surface step MoBr* + H* → Mo* + HBr* on the Mo(110) surface; harmonic transition-state theory on RPBE//rev-vdW-DF2 (remark: only an estimate, as no saddle converged); log10 of the forward rate constant in s⁻¹ (200 °C, per site at unit coverages): -10.3; log10 of the forward rate constant in s⁻¹ (300 °C, per site at unit coverages): -6.0; log10 of the forward rate constant in s⁻¹ (400 °C, per site at unit coverages): -3.0
tetragonal ScZn$_{12}$ (space group I4/mmm), r2SCAN-relaxed structure; DFT (r2SCAN); product ρλ of resistivity and mean free path (constant mean free path, along a): 19.8 ×10⁻¹⁶ Ω m²; product ρλ of resistivity and mean free path (constant mean free path, along c): 10.9 ×10⁻¹⁶ Ω m²; product ρλ of resistivity and mean free path (constant mean free path, from the conductivity's mean over directions): 15.5 ×10⁻¹⁶ Ω m²
monoclinic InGaZnO$_4$ (IGZO) (space group P2/m), Cr$_{\mathrm{Ga}}$ defect, Ga/Zn order: rows, defect charge: +2, electron spin S: 1/2, approx. point group: Cs; PBEsol on HSE06 geometries; net spin on all the Cr atoms: 0.91 electrons; net spin on all the Ga atoms: 0.00 electrons; net spin on all the In atoms: 0.01 electrons; net spin on all the O atoms: 0.07 electrons; net spin on all the Zn atoms: 0.01 electrons
subsurface Cl_i in CoSi$_2$(111) (Si termination), 2.0 Cl atoms/nm², lowest-energy site 2.58–5.16 Å below the surface; RPBE on rescaled rev-vdW-DF2 geometries (remark: the same calculation in rev-vdW-DF2 missed its lab check on pure metals; the thin clean slab is slightly more stable with its upper planes slid; a whole plane shifted sideways, so it may depend on the slab's size); absorption energy (Cl taken from gaseous HCl minus ½ H2, negative if exothermic): 5.37 eV; energy relative to Cl on the surface: 6.05 eV